Calculated properties

According to r²SCAN + spin-orbit coupling, YB5O9 [P21/c, No. 14] has a VB spin splitting of 0.00 meV, an α (VB spin splitting) of 0.00 eV Å, a spin splitting of the conduction band of 0.00 meV and a conduction band spin splitting parameter αc of 0.00 eV Å.
According to r²SCAN + spin-orbit coupling, C10H18BaN2O18 [C2/m, No. 12] has a VB spin splitting of 0.00 meV, an α (VB spin splitting) of 0.00 eV Å, a spin splitting of the conduction band of 0.00 meV and a conduction band spin splitting parameter αc of 0.00 eV Å.
According to r²SCAN + spin-orbit coupling, C12H18BrNO3 [P21, No. 4] has a VB spin splitting of 11 meV, an α (VB spin splitting) of 0.10 eV Å, a spin splitting of the conduction band of 0.00 meV and a conduction band spin splitting parameter αc of 0.12 eV Å.
According to r²SCAN + spin-orbit coupling, C30H34N8O8 [P-1, No. 2] has a VB spin splitting of 0.00 meV, an α (VB spin splitting) of 0.00 eV Å, a spin splitting of the conduction band of 0.00 meV and a conduction band spin splitting parameter αc of 0.00 eV Å.
At the r²SCAN + spin-orbit coupling level, C15H16N2O4 [P-1] shows a VB spin splitting of 0.00 meV, an α (VB spin splitting) of 0.00 eV Å, a spin splitting of the conduction band of 0.00 meV and a conduction band spin splitting parameter αc of 0.00 eV Å.
At the r²SCAN + spin-orbit coupling level, SnAs2O4 [P21/c, No. 14] shows a VB spin splitting of 0.00 meV, an α (VB spin splitting) of 0.00 eV Å, a spin splitting of the conduction band of 0.00 meV and a conduction band spin splitting parameter αc of 0.00 eV Å.
At the r²SCAN + spin-orbit coupling level, AlNa2KP2 [Ibam, No. 72] shows a VB spin splitting of 0.00 meV, an α (VB spin splitting) of 0.00 eV Å, a spin splitting of the conduction band of 0.00 meV and a conduction band spin splitting parameter αc of 0.00 eV Å.
According to r²SCAN + spin-orbit coupling, C6H4CaN2O5 [P21/c, No. 14] has a VB spin splitting of 0.00 meV, an α (VB spin splitting) of 0.00 eV Å, a spin splitting of the conduction band of 0.00 meV and a conduction band spin splitting parameter αc of 0.00 eV Å.
According to r²SCAN + spin-orbit coupling, Rb2LiSbS4 [Fddd] has a VB spin splitting of 0.00 meV, an α (VB spin splitting) of 0.00 eV Å, a spin splitting of the conduction band of 0.00 meV and a conduction band spin splitting parameter αc of 0.00 eV Å.
According to r²SCAN + spin-orbit coupling, ScTlRb2Br6 [R-3, No. 148] has a VB spin splitting of 0.00 meV, an α (VB spin splitting) of 0.00 eV Å, a CB split-off energy of 0.14 eV, a spin splitting of the conduction band of 0.00 meV and a conduction band spin splitting parameter αc of 0.00 eV Å.
At the r²SCAN + spin-orbit coupling level, C4H12O3P2 [C2/c, No. 15] shows a VB spin splitting of 0.00 meV, an α (VB spin splitting) of 0.00 eV Å, a spin splitting of the conduction band of 0.00 meV and a conduction band spin splitting parameter αc of 0.00 eV Å.
According to r²SCAN + spin-orbit coupling, Na2CeF6 [P321] has a VB spin splitting of 13 meV and a spin splitting of the conduction band of 0.00 meV.
At the r²SCAN + spin-orbit coupling level, C17H13FO2 [P-1, No. 2] shows a VB spin splitting of 0.00 meV, an α (VB spin splitting) of 0.00 eV Å, a spin splitting of the conduction band of 0.00 meV and a conduction band spin splitting parameter αc of 0.00 eV Å.
At the r²SCAN + spin-orbit coupling level, WNaKS4 [P21/m, No. 11] shows a VB spin splitting of 0.00 meV, an α (VB spin splitting) of 0.00 eV Å, a spin splitting of the conduction band of 0.00 meV and a conduction band spin splitting parameter αc of 0.00 eV Å.
At the r²SCAN + spin-orbit coupling level, C10H14O2 [P21, No. 4] shows a VB spin splitting of 0.00 meV and a spin splitting of the conduction band of 0.00 meV.
At the r²SCAN + spin-orbit coupling level, C12H17NS2 [P21, No. 4] shows a VB spin splitting of 0.00 meV and a spin splitting of the conduction band of 0.00 meV.
According to r²SCAN + spin-orbit coupling, BaUSi2O8 [Cmcm] has a VB spin splitting of 0.00 meV, an α (VB spin splitting) of 0.00 eV Å, a spin splitting of the conduction band of 0.00 meV and a conduction band spin splitting parameter αc of 0.00 eV Å.
According to r²SCAN + spin-orbit coupling, CaAs3F15 [P212121, No. 19] has a VB spin splitting of 2 meV and a spin splitting of the conduction band of 3 meV.
At the r²SCAN + spin-orbit coupling level, PtBa3Se2 [Immm, No. 71] shows a VB spin splitting of 0.00 meV, an α (VB spin splitting) of 0.00 eV Å, a spin splitting of the conduction band of 0.00 meV and a conduction band spin splitting parameter αc of 0.00 eV Å.
According to r²SCAN + spin-orbit coupling, AuAlSe2 [P42/m] has a VB spin splitting of 0.00 meV, an α (VB spin splitting) of 0.00 eV Å, a spin splitting of the conduction band of 0.00 meV and a conduction band spin splitting parameter αc of 0.00 eV Å.
According to r²SCAN + spin-orbit coupling, CaRb4F6 [R-3c, No. 167] has a VB spin splitting of 0.00 meV, an α (VB spin splitting) of 0.00 eV Å, a spin splitting of the conduction band of 0.00 meV and a conduction band spin splitting parameter αc of 0.00 eV Å.
At the r²SCAN + spin-orbit coupling level, RbK2OI [P4/mmm] shows a VB spin splitting of 0.00 meV, an α (VB spin splitting) of 0.00 eV Å, a spin splitting of the conduction band of 0.00 meV and a conduction band spin splitting parameter αc of 0.00 eV Å.
At the r²SCAN + spin-orbit coupling level, Rb5CsBr6 [C2/m, No. 12] shows a VB spin splitting of 0.00 meV, an α (VB spin splitting) of 0.00 eV Å, a spin splitting of the conduction band of 0.00 meV and a conduction band spin splitting parameter αc of 0.00 eV Å.
According to r²SCAN + spin-orbit coupling, HfZnCl6 [P-31c, No. 163] has a VB spin splitting of 0.00 meV, an α (VB spin splitting) of 0.00 eV Å, a spin splitting of the conduction band of 0.00 meV and a conduction band spin splitting parameter αc of 0.00 eV Å.
According to r²SCAN + spin-orbit coupling, MoRb2Se4 [Pnma, No. 62] has a VB spin splitting of 0.00 meV, an α (VB spin splitting) of 0.00 eV Å, a spin splitting of the conduction band of 0.00 meV and a conduction band spin splitting parameter αc of 0.00 eV Å.
According to r²SCAN + spin-orbit coupling, MgAl2TeO6 [C2/c] has a VB spin splitting of 0.00 meV, an α (VB spin splitting) of 0.00 eV Å, a spin splitting of the conduction band of 0.00 meV and a conduction band spin splitting parameter αc of 0.00 eV Å.
At the r²SCAN + spin-orbit coupling level, BaBiF7 [Pa-3] shows a VB spin splitting of 0.00 meV, an α (VB spin splitting) of 0.00 eV Å, a spin splitting of the conduction band of 0.00 meV and a conduction band spin splitting parameter αc of 0.00 eV Å.
At the r²SCAN + spin-orbit coupling level, InRh2Nb2Sb [I-42d, No. 122] shows a VB spin splitting of 0.00 meV, an α (VB spin splitting) of 0.06 eV Å and a spin splitting of the conduction band of 0.00 meV.
According to r²SCAN + spin-orbit coupling, In2HfO5 [Pnma] has a VB spin splitting of 0.00 meV, an α (VB spin splitting) of 0.00 eV Å, a spin splitting of the conduction band of 0.00 meV and a conduction band spin splitting parameter αc of 0.00 eV Å.
According to r²SCAN + spin-orbit coupling, AuRb2BrF8 [Immm, No. 71] has a VB spin splitting of 0.00 meV, an α (VB spin splitting) of 0.00 eV Å, a spin splitting of the conduction band of 0.00 meV and a conduction band spin splitting parameter αc of 0.00 eV Å.
According to r²SCAN + spin-orbit coupling, C14H16CdN2O6S [C2/c, No. 15] has a VB spin splitting of 0.00 meV, an α (VB spin splitting) of 0.00 eV Å, a spin splitting of the conduction band of 0.00 meV and a conduction band spin splitting parameter αc of 0.00 eV Å.
At the r²SCAN + spin-orbit coupling level, CuNa2P [Cmcm, No. 63] shows a VB spin splitting of 0.00 meV, an α (VB spin splitting) of 0.00 eV Å, a spin splitting of the conduction band of 0.00 meV and a conduction band spin splitting parameter αc of 0.00 eV Å.